NiInSn$_{2}$ (#129) was studied in DFT-r2SCAN, where its energy of formation equals -0.11 eV per atom.
Within r²SCAN+rVV10, RbCrI3 (Pnma) is found to have an energy of formation of -1.01 eV per atom.